## Bi3FeO6 (bismuth iron oxide) (space group Cmc2_1, no. 36)
r²SCAN+U results
V/N: 15.4 Å^3/atom

## Co2Pd3ZnAl3 (space group I4mm)
r2SCAN meta-GGA results
V/N: 13.3 Å^3/atom

## KBaAs (potassium barium arsenide) (space group F-43m, no. 216)
r2SCAN meta-GGA results
magnetic moment per atom: 0.00 μB per atom

## Bi2Mg9Te6 (bismuth magnesium telluride) (space group I2_13, no. 199), light: 520, lifetime: 1, gap: HSE06, bands: semilocal
AMSET (on r²SCAN's bands) results
μ_e in the photovoltaic cell: 157.6 cm²/Vs
hole mobility μ_p in the solar cell: 5.1 cm²/Vs

## Ti3GaB8 (titanium gallium boride) (space group P6/mmm, no. 191), (20-21) slab
r2SCAN meta-GGA results
surface energy per unit area: 2.30 J m-2

## Au3SeF (space group P1, no. 1)
r²SCAN+rVV10 results
crystallographic density D_x: 12.02 g/cc
energy above the lowest-energy combination of other phases: 148 meV per atom
cohesive energy per atom: 3.34 eV/atom
D(E_F): 0.18 per eV per atom

## Pt2GaB2 (platinum gallium boride) (space group P-1, no. 2)
r2SCAN meta-GGA results
magnetic moment per atom: 0.00 μB per atom

## Sr2HgPb intermetallic (space group Fm-3m, no. 225)
r²SCAN+rVV10 results
magnetic moment per atom: 0.00 μB per atom